I₃Pu [No. 63], isolated sheet, 1-layer-thick film by HSE06+D3(BJ) => maximum spin magnetic moment on a single atom 4.918 Bohr magnetons
O₆Ta₂V (11-20) [No. 162], 10.3 Å thick by DFT-r2SCAN => maximum spin magnetic moment on a single atom 2.536 Bohr magnetons
Mg2InCr3S8 [R-3m] by DFT (LDA) (remark: not the ground state) => maximum spin magnetic moment on a single atom 3.246 Bohr magnetons
Cs₂MnSnTe₄ [No. 2] by DFT (LDA) => maximum spin magnetic moment on a single atom 4.628 Bohr magnetons
AgDyTe₂ (001) [No. 113], 4.7 Å thick by DFT-HSE06 => maximum spin magnetic moment on a single atom 4.953 Bohr magnetons
CdCl2-type Cl₂Co, isolated sheet, 1-layer-thick film by r²SCAN+rVV10 => maximum spin magnetic moment on a single atom 2.626 Bohr magnetons
MgAgAs-type AuErSn by DFT-HSE06 => maximum spin magnetic moment on a single atom 3.019 Bohr magnetons, DOS within ~0.2 eV of E_F 0.032 states/eV per atom, spin polarization ratio near the Fermi energy 4.64 %
MoMnAs [F-43m], (110) surface, 5.9 Å film by DFT-PBEsol => maximum spin magnetic moment on a single atom 1.407 Bohr magnetons